Calculated properties

Q: What does r²SCAN give for Au-site Hg in V2MoAu (P4/mmm, #123) (1 of 8 replaced)?
A: The density of states within about 0.4 eV of the Fermi level is 1.030 states/eV per atom.